DFT results

Q: What does DFT-PBEsol give for CuPdLi2 in #225?
A: The magnetization M is 0.00 μ_B/atom.

Q: What does DFT-HSE06 give for Na2SiO3 (sodium metasilicate) in #36?
A: The magnetization M is 0.00 μ_B/atom.

Task: estimate the DFT-PBEsol result for Nb2SrO5 in #141.
Answer: magnetization M 0.00 μ_B/atom

Task: estimate the DFT-r2SCAN result for AlZnCsS3 in #38.
Answer: magnetization M 0.00 μ_B/atom

Task: estimate the r2SCAN+D4 result for LuHI2 in #160.
Answer: magnetization M 0.00 μ_B/atom

Task: estimate the DFT-r2SCAN result for MoThB4 in #65 (remark: the magnetic order is undecided).
Answer: magnetization M 0.06 μ_B/atom

Q: What does r2SCAN+rVV10 give for Cr2S2ICl in Pmm2 (remark: the magnetic order is undecided)?
A: The magnetization M is 1.00 μ_B/atom.

Task: estimate the DFT-r2SCAN result for MgCaN in #160.
Answer: magnetization M 0.00 μ_B/atom

Q: What does r2SCAN+D4 give for HfSe3 (hafnium triselenide) in #11?
A: The magnetization M is 0.00 μ_B/atom.

Task: estimate the DFT-PBEsol result for ReAg3P2 in P-6m2.
Answer: magnetization M 0.00 μ_B/atom

Q: What does HSE06+D3 give for HfHg3Cl6 in #2?
A: The magnetization M is 0.00 μ_B/atom.

Q: What does DFT-r2SCAN give for IrScCu2S4 in #6?
A: The magnetization M is 0.00 μ_B/atom.